Computed values

| compound | space group | functional | result |
|---|---|---|---|
| AcTaO4 | Cmc21, orthorhombic | r²SCAN with spin-orbit coupling | r2SCAN spin splitting at the valence band maximum 0.000 meV; spin splitting at the bottom of the conduction band with the r2SCAN meta-GGA 24 meV; linear-in-k spin-splitting parameter of the conduction band edge from r²SCAN 0.37 eV Å; relative weight of the Rashba component in the r2SCAN conduction-band-edge spin texture 89 %; single-axis share of the spin texture at the conduction band minimum in r²SCAN 81 % |
| Mg3Te2Se | Cmc21 | r²SCAN with spin-orbit coupling | r2SCAN spin splitting at the valence band maximum 0.000 meV; coefficient of the k-linear term in the valence-band-edge spin splitting calculated with r2SCAN 0.14 eV Å; Rashba character of the spin texture around the valence band maximum in r²SCAN 65 %; proportion of spin along one axis at the top of the valence band (r2SCAN meta-GGA) 98 %; overall proportion of VBM spin polarization along one axis from r2SCAN 94 % |
| Rb2Pb2O3 | I213, cubic | r²SCAN with spin-orbit coupling | r2SCAN spin splitting at the valence band maximum 0.000 meV; coefficient of the k-linear term in the valence-band-edge spin splitting calculated with r2SCAN 0.02 eV Å; Rashba character of the spin texture around the valence band maximum in r²SCAN 0.00 %; spin splitting at the bottom of the conduction band with the r2SCAN meta-GGA 33 meV; linear-in-k spin-splitting parameter of the conduction band edge from r²SCAN 0.56 eV Å |
| BaGa2Se4 | Cccm | r²SCAN with spin-orbit coupling | r2SCAN spin splitting at the valence band maximum 0.000 meV; coefficient of the k-linear term in the valence-band-edge spin splitting calculated with r2SCAN 0.00 eV Å; Rashba character of the spin texture around the valence band maximum in r²SCAN 0.00 %; spin splitting at the bottom of the conduction band with the r2SCAN meta-GGA 0.000 meV; linear-in-k spin-splitting parameter of the conduction band edge from r²SCAN 0.00 eV Å |
| In2TeS2 | I41md, tetragonal | r²SCAN with spin-orbit coupling | r2SCAN spin splitting at the valence band maximum 0.000 meV; coefficient of the k-linear term in the valence-band-edge spin splitting calculated with r2SCAN 0.05 eV Å; Rashba character of the spin texture around the valence band maximum in r²SCAN 0.00 %; spin splitting at the bottom of the conduction band with the r2SCAN meta-GGA 17 meV; linear-in-k spin-splitting parameter of the conduction band edge from r²SCAN 0.50 eV Å |
| ReGa26As27 | F-43m | r²SCAN with spin-orbit coupling | r2SCAN spin splitting at the valence band maximum 9 meV; coefficient of the k-linear term in the valence-band-edge spin splitting calculated with r2SCAN 0.29 eV Å; Rashba character of the spin texture around the valence band maximum in r²SCAN 0.00 %; proportion of spin along one axis at the top of the valence band (r2SCAN meta-GGA) 50 %; overall proportion of VBM spin polarization along one axis from r2SCAN 33 % |
| Ag2HgGeTe2Se2 | C2, monoclinic | r²SCAN with spin-orbit coupling | r2SCAN spin splitting at the valence band maximum 135 meV; coefficient of the k-linear term in the valence-band-edge spin splitting calculated with r2SCAN 3.06 eV Å; Rashba character of the spin texture around the valence band maximum in r²SCAN 66 %; proportion of spin along one axis at the top of the valence band (r2SCAN meta-GGA) 91 %; overall proportion of VBM spin polarization along one axis from r2SCAN 82 % |
| In2SnBr6 | R3, rhombohedral | r²SCAN with spin-orbit coupling | r2SCAN spin splitting at the valence band maximum 17 meV; coefficient of the k-linear term in the valence-band-edge spin splitting calculated with r2SCAN 0.07 eV Å; Rashba character of the spin texture around the valence band maximum in r²SCAN 71 %; proportion of spin along one axis at the top of the valence band (r2SCAN meta-GGA) 47 %; overall proportion of VBM spin polarization along one axis from r2SCAN 47 % |
| TeSeO4 | Ima2, orthorhombic | r²SCAN with spin-orbit coupling | r2SCAN spin splitting at the valence band maximum 37 meV; spin splitting at the bottom of the conduction band with the r2SCAN meta-GGA 88 meV; r2SCAN VBM valley splitting 37 meV |
| Hg7Cd8OsTe8S8 | P1, triclinic | r²SCAN with spin-orbit coupling | r2SCAN spin splitting at the valence band maximum 105 meV; spin splitting at the bottom of the conduction band with the r2SCAN meta-GGA 46 meV; linear-in-k spin-splitting parameter of the conduction band edge from r²SCAN 0.91 eV Å; relative weight of the Rashba component in the r2SCAN conduction-band-edge spin texture 97 %; single-axis share of the spin texture at the conduction band minimum in r²SCAN 63 % |
| TeSe | P3121, trigonal | r²SCAN with spin-orbit coupling | r2SCAN spin splitting at the valence band maximum 202 meV; spin splitting at the bottom of the conduction band with the r2SCAN meta-GGA 8 meV; r2SCAN VBM valley splitting 202 meV |